1. Bi4Si3O12 (I-43d): DFT-r2SCAN high-frequency dielectric constant 3.93, lowest optical phonon frequency ω_opt(Γ) 54 1/cm, maximum phonon frequency ω_max at Γ (with NAC) 994 1/cm
2. H3NaO4Si (R-3, no. 148): DFT-r2SCAN high-frequency dielectric constant 2.29
3. O10Si2SnSr2Zr (P-1, no. 2): DFT-r2SCAN high-frequency dielectric constant 3.31, lowest optical phonon frequency ω_opt(Γ) 49 1/cm, maximum phonon frequency ω_max at Γ (with NAC) 984 1/cm